Within MS-PBEl, tetragonal SrCaIr2Si2 (P4mm) is found to have an average DOS within approximately ±0.2 eV of the Fermi level of 0.495 states/eV per atom.
YMn2Cu (R3m) was studied in MACE-MPA-0 (machine-learned potential), where its c44 equals 39.24 GPa, its ν_VRH equals 0.289, its polycrystalline P-wave velocity equals 4.708 km/s, its polycrystalline transverse sound velocity equals 2.564 km/s and its Debye characteristic temperature from elastic data equals 326.7 K.
Within HSE06@PBE, tetragonal Al3P2As (I-4m2) ((110) biaxial strain, ε = -0.5%) is found to have a calculated E_gap of 2.13 eV.
Within SCAN0, rhombohedral NaScBi2O6 (R3) ((0001) biaxial strain, ε = +3%) is found to have a calculated direct band gap of 2.389 eV.